PbS (space group P6$_{3}$/mmc); LDA; ΔE relative to the B1 phase: 67.22 meV atom⁻¹
wurtzite MgSe (space group P6$_{3}$mc); LDA (remark: doubtful: it includes the strain energy of another functional's geometry); ΔE relative to the B1 phase: 52.25 meV atom⁻¹
AgCl (space group P6$_{3}$mc); WC (remark: doubtful: it includes the strain energy of another functional's geometry); ΔE relative to the B1 phase: 23.80 meV atom⁻¹